DFT results

When In substituting for Ti in TiCoSi (P-62m) (1 in 9) is calculated with DFT-r2SCAN, the substitution energy is 3.05 eV.